Computed values

Compound  Symmetry  Theory  Spectral reflectance R(λ) at 450 nm [%]  Spectral reflectance R(λ) at 550 nm [%]  Spectral reflectance R(λ) at 633 nm [%]  Spectral reflectance R(λ) at 650 nm [%]
PtCo2Mo  I-4m2  DFT (r2SCAN)  65  62  59  59
BiSn2Pd8  C2/m  DFT (r2SCAN)  52  53  57  58